[DFT-PBE] WMoSe3Te [P3m1], neutral Se vacancy (site 2 of 3), 24-atom cell: calculated widest gap near the Fermi level = 0.252 eV, calculated gap between filled and empty levels = 0.252 eV
[DFT-PBE] Na2LiCo3O6 [C2/m], (100) surface, 18.9 Å film: electron affinity = 2.5 eV
[revPBE] PbSnSSe [R3m], (11-20) surface, 8.4 Å film: electron affinity = 3.4 eV
[WC] CsCl-type BeNi, (110)-oriented surface, slab thickness = 5.5 Å: density of states within about 0.2 eV of the Fermi level = 0.426 states/eV per atom
[PET-OMat-S+D3(BJ) (machine-learned potential)] Ga2TeS [R3m]: volume = 26 Å³ per atom
[PET-OMat-S (machine-learned potential)] tetragonal SeS [P4/mmm, no. 123]: energy of mixing from S and Se in the Cmmm structure = 12.75 meV/atom
[DFT-PBEsol] orthorhombic TaNbW2Mo2 [Amm2, no. 38], (010)-oriented surface, slab thickness = 4.5 Å: calculated band gap = 0.0 eV
[DFT-PBE] tetragonal HfSnSi2O8 [I-4m2, no. 119]: electron effective mass = 0.41 electron masses
[DFT-PBEsol] trigonal SnGe2SeTe2 [P3m1, no. 156], (11-20)-oriented surface, slab thickness = 6.3 Å: ionization energy = 5.0 eV
[PBE+D3(BJ)] rhombohedral WPBr [R3m, no. 160], atomically thin sheet, 5 layers thick (remark: doubtful): work function = 5.6 eV
[MACE-MPA-0 (machine-learned potential)] monoclinic MgCdZn2O4 [Cm, no. 8]: formation energy = -1.7 eV per atom
[PBE+D3(BJ)] tetragonal Ni2SeTe [P4mm, no. 99]: lattice constant a = 3.624 Å, lattice constant c = 5.498 Å, density = 7.451 g/cm³, mean distance to the nearest neighbour = 2.397 Å, mean spacing of the layers = 5.498 Å